Task: estimate the HSE06 hybrid DFT result for the (100) face of Li2AcBS4 (I-42m) (t_film = 12.6 Å).
Answer: electron affinity 3.68 eV

Q: What does HSEsol give for ZrAgZn2 (Cmcm)?
A: The density of states within about 0.4 eV of the Fermi level is 0.405 states/eV per atom.

Q: What does vdW-DF3-opt2 give for the (010) face of SiC (Amm2) (t_film = 9.4 Å) (remark: doubtful: it includes the strain energy of another functional's geometry)?
A: The surface energy is 2.55 J/m².
Experiment gives SiC (hexagonal, P63mc) a mean surface energy of 3 J/m².

Task: estimate the r2SCAN meta-GGA result for CsMgAgS2 (Cmme).
Answer: formation energy -1.21 eV per atom

Task: estimate the HSE06 hybrid DFT result for the (101) face of Hf4NiSn (P4/mcc) (t_film = 8.4 Å).
Answer: computed band gap 0.00 eV

Task: estimate the DFT (PBEsol) result for Sn2SeSO10 (C2).
Answer: volume 13.8 Å³ per atom

Task: estimate the r2SCAN meta-GGA result for the (001) face of rock salt CrN (t_film = 18.2 Å) (remark: not the ground state).
Answer: magnetic moment 1.47 μB per atom

Q: What does DFT (PBEsol) give for the (11-20) face of KNaCd2Sb2 (P-3m1) (t_film = 4.8 Å)?
A: The surface energy is 0.36 J/m².

Q: What does vdW-DF give for CaSn2S5 (P-1) (remark: doubtful: it includes the strain energy of another functional's geometry)?
A: The formation energy is -0.84 eV per atom.

Q: What does DFT-LDA give for a neutral Sb vacancy defect (Vac_{Sb}) (5-fold site) in Zr2PdSb3 (P-4m2) (simulation box of 24 atoms)?
A: The density of states within about 0.4 eV of the Fermi level is 0.604 states/eV per atom.

Q: What does HSE06 hybrid DFT give for the (10-10) face of D019 WIr3 (t_film = 14.3 Å)?
A: The work function is 5.10 eV.

Task: estimate the DFT-LDA result for the (001) face of CaMgGe (Pnma) (t_film = 4.1 Å).
Answer: ionization energy 2.72 eV

Q: What does HSE06 hybrid DFT give for a neutral Ni vacancy defect (Vac_{Ni}) in Ni2Cu7 (P-31m) (simulation box of 27 atoms)?
A: The density of states within about 0.4 eV of the Fermi level is 0.305 states/eV per atom.

Q: What does r2SCAN meta-GGA give for Y2BiSbO8 (Cmmm)?
A: The hole mass (harmonic mean over directions) is 2.055 m_e.

Task: estimate the r2SCAN+D3(BJ) result for InGa5Se5S (Cm).
Answer: electron effective mass 0.15 electron masses

Q: What does DFT (PBEsol) give for a neutral Ca-on-Ba antisite (Ca_{Ba}) in Ba2CaRuO6 (I4/m) (simulation box of 30 atoms) (remark: not the ground state)?
A: The density of states within about 0.4 eV of the Fermi level is 0.405 states/eV per atom and the largest spin moment on one atom is 1.069 μB.

Q: What does DFT-LDA give for a P-for-Se substitution (P_{Se}) (next to 1 As and 1 Se) in As2Se5 (Fdd2) (substituted fraction x = 1/20) (remark: doubtful)?
A: The net spin moment of the cell is 1 μB and the largest spin moment on one atom is 0.618 μB.

Q: What does r2SCAN meta-GGA give for Mg2Pd9Au (P4/mmm)?
A: The lattice constant a is 3.938 Å and the lattice constant c is 11.83 Å.

Q: What does DFT (PBEsol) give for MoWTi4Al6 (Cm)?
A: The density of states within about 0.4 eV of the Fermi level is 0.750 states/eV per atom and the energy of mixing from WTi2Al3 and MoTi2Al3 in the Amm2 structure is -0.081 meV/atom.

Task: estimate the r2SCAN meta-GGA result for ordered Hf1.5Zr0.5N (P-3m1).
Answer: density of states within about 0.4 eV of the Fermi level 0.600 states/eV per atom

Task: estimate the PET-MAD-S 1.6 (machine-learned potential) result for CsRb3Te2Cl8Br4 (P-4m2).
Answer: formation energy -1.45 eV per atom

Task: estimate the PBEsol+DMFT result for Ni2ZnAl2 (P4/mbm).
Answer: largest lasting moment of a d shell in the paramagnet 0.021 μB and largest instantaneous moment of a d shell 0.901 μB

Q: What does DFT (PBEsol) give for the (100) face of Au5Cu2 (C2/c) (t_film = 12.6 Å)?
A: The density of states within about 0.2 eV of the Fermi level is 0.302 states/eV per atom.

Task: estimate the DFT (PBEsol) result for Pb7S5Se2 (P-1).
Answer: computed gap between filled and empty levels 0.178 eV